First-principles data

MgNaAgSnS$_4$ (I$\bar{4}$)
functional: r²SCAN
remark: doubtful: the cell and its end members may not have kept one structure
energy relative to the composition-weighted average of MgAg$_2$SnS$_4$ and MgNa$_2$SnS$_4$ in their I$\bar{4}$ forms: 15.48 meV/atom